DFT results

monoclinic Ta2TiVB4 [P2/m, #10] by PET-OMat-S (machine-learned potential) => formation energy from the elements -0.53 eV per atom